First-principles data

| Formula | Symmetry | System | Method | Distance between the Ti-N neighbours that the load stretches most (at 0% biaxial strain) [Å] | Distance between the Ti-N neighbours that the load stretches most (at 0.8% biaxial strain) [Å] | Distance between the Ti-N neighbours that the load stretches most (at 2% biaxial strain) [Å] | Distance between the Ti-N neighbours that the load stretches most (at 4% biaxial strain) [Å] | Distance between the Ti-N neighbours that the load stretches most (at 6% biaxial strain) [Å] | Distance between the Ti-N neighbours that the load stretches most (at 8% biaxial strain) [Å] |
|---|---|---|---|---|---|---|---|---|---|
| TiN | Fm-3m | in biaxial tension in (111), equal strains in the plane, free along its normal | r2SCAN meta-GGA | 2.116 | 2.123 | 2.135 | 2.156 | 2.176 | 2.198 |